Computed values

Q: What does r2SCAN+D3(BJ) give for orthorhombic Ti3TeSe in Cmcm, #63?
A: The enthalpy of formation is -0.8 eV atom⁻¹.

Task: estimate the GAM result for rhombohedral RbLi2AsBr6 in R-3, #148.
Answer: ε∞ (isotropic average) 3.483, n_avg (long-wavelength limit, mean over directions) 1.866 and birefringence (ne − no) -0.251